Computed values

Ge incorporated on the Si sublattice (Ge_Si) in La2FeCoSi2 (#115) (1 in 8) was studied in PET-OMat-S (machine-learned potential), where its substitution energy E_sub equals 0.3 eV.
Within DFT-PBE, Ge incorporated on the Al sublattice (Ge_Al) (site 3 of 3) in CoAg2Al3 (#156) (1 in 12) is found to have a substitution energy E_sub of 0.6 eV.
Sb incorporated on the Se sublattice (Sb_Se) (site 3 of 3) in HfTiSSe3 (#156) (1 in 12) was studied in PET-OMAD-S (machine-learned potential) (remark: doubtful: it includes the strain energy of another functional's geometry), where its substitution energy E_sub equals 1.9 eV.
Zn incorporated on the Ti sublattice (Zn_Ti) (site 2 of 2) in Ti4C3 (#166) (1 in 16) was studied in PET-MAD-S 1.6 (machine-learned potential), where its substitution energy E_sub equals 2.1 eV.
Within DFT (LDA), S incorporated on the Cl sublattice (S_Cl) in a sheet of cadmium chloride (1 in 24) (remark: doubtful: it includes the strain energy of another functional's geometry) is found to have a substitution energy E_sub of 2.9 eV.
I incorporated on the Te sublattice (I_Te) in Ga2TeSe (#160) (under -1% of biaxial strain in the (0001) plane (on the ordered crystal's own axes), 1 in 7) was studied in optB88-vdW (remark: doubtful: it includes the strain energy of another functional's geometry), where its substitution energy E_sub equals 0.4 eV.
S incorporated on the N sublattice (S_N) (next to 2 Ti and 4 Zr) in Ti2ZrCN2 (#107) (1 in 10) was studied in PET-OMat-S (machine-learned potential), where its substitution energy E_sub equals 2.9 eV.
Ag incorporated on the Mg sublattice (Ag_Mg) in sellaite (magnesium fluoride) (under +1.5% of biaxial strain in the (001) plane, 1 in 8) was studied in DFT-PBE, where its substitution energy E_sub equals 7.8 eV.
Within PET-OMat-S+D3(BJ) (machine-learned potential), Pb incorporated on the Ga sublattice (Pb_Ga) in In3GaSe3S (#156) (1 in 4) is found to have a substitution energy E_sub of 1.1 eV.
In substituting for Sn in SnGe6C (P3m1) (1 in 4) was studied in PBE+D3 (remark: doubtful: it includes the strain energy of another functional's geometry), where its substitution energy E_sub equals -0.4 eV.
As substituting for Se in a sheet of TaSe2 (1 in 24) was studied in DFT-PBE, where its substitution energy E_sub equals 1.6 eV.
Bi incorporated on the Sn sublattice (Bi_Sn) (site 1 of 2) in Li3Ag3Sn2 (#25) (1 in 8) was studied in DFT-PBE, where its substitution energy E_sub equals 0.1 eV.